DFT results

SevenNet-l3i5 (machine-learned potential) run on Fe5CoSi2 (space group P-4m2) finished: formation energy per atom = -0.43 eV atom⁻¹